crystal; symmetry; theory; remark; formation energy referenced to the C2/m phases of CdSbTe2Cl and ZnSbTe2Cl [meV/atom]
monoclinic CdZnSb2Te4Cl2; C2/m, no. 12; r²SCAN; doubtful: the cell and its end members may not have kept one structure; 16.60